Computed values

| crystal | symmetry | case | method | remark | result |
|---|---|---|---|---|---|
| beta-Al₂TiO₅ | - | S on the O site (SO) (next to 2 Al and 1 Ti), 1 in 30 | LDA | doubtful: it includes the strain energy of another functional's geometry | energy of substitution 5.41 eV |
| orthorhombic Hf₃Ti₂C₂N₃ | Imm2 | (010)-oriented surface, 6.7 Å film | PET-OMat-S (machine-learned potential) | - | surface energy 1.29 J m⁻² |